{"compound": "stannite Cu2ZnSiTe4", "space_group": "I-42m, tetragonal", "experiment": "band gap 1.47 eV (stannite, 300 K, direct)", "method": "r2SCAN0", "calculated maximum bandgap in the neighbourhood of the Fermi energy [eV]": 1.975, "calculated E_LUMO − E_HOMO [eV]": 1.975}
{"compound": "K2TaNbO6", "space_group": "Imm2, orthorhombic", "experiment": "KTa0.5Nb0.5O3 (alloy): band gap 3.6 eV", "method": "HISS", "calculated maximum bandgap in the neighbourhood of the Fermi energy [eV]": 4.184, "calculated E_LUMO − E_HOMO [eV]": 4.184}
{"compound": "Hg2Zn3S5", "space_group": "Cm, monoclinic", "method": "MVS", "calculated maximum bandgap in the neighbourhood of the Fermi energy [eV]": 1.859, "calculated E_LUMO − E_HOMO [eV]": 1.859}
{"compound": "Na3InCl6", "space_group": "R-3, rhombohedral", "method": "DFT-LDA", "calculated maximum bandgap in the neighbourhood of the Fermi energy [eV]": 3.343, "calculated E_LUMO − E_HOMO [eV]": 3.343}
{"compound": "Na2AgSbCl6", "space_group": "R3, rhombohedral", "system": "substitutional Mn impurity at the Ag site (MnAg), 1 in 4", "method": "DFT-LDA", "calculated maximum bandgap in the neighbourhood of the Fermi energy [eV]": 1.390, "calculated E_LUMO − E_HOMO [eV]": 0.000}
{"compound": "Sb2Se2Te", "space_group": "R3m, rhombohedral", "method": "HSE12", "calculated maximum bandgap in the neighbourhood of the Fermi energy [eV]": 0.702, "calculated E_LUMO − E_HOMO [eV]": 0.702}
{"compound": "In3GaAl4N8", "space_group": "Pm, monoclinic", "system": "neutral Al vacancy defect (VAl) (site 3 of 4), 32-atom cell", "method": "HSE", "remark": "doubtful: the moment doesn't fit the electron count, so bands are partly filled on this k-mesh", "calculated maximum bandgap in the neighbourhood of the Fermi energy [eV]": 0.581, "calculated E_LUMO − E_HOMO [eV]": 0.000, "net μ_spin per cell [μB]": 2, "maximum site-projected spin moment [μB]": 0.571}
{"compound": "2H-ScCuO2", "space_group": "P63/mmc", "system": "W substituting for Sc, 12.5% W", "experiment": "undoped ScCuO2 (phase not stated): optical gap 3.3 eV", "method": "LDA+U", "remark": "doubtful", "calculated maximum bandgap in the neighbourhood of the Fermi energy [eV]": 1.548}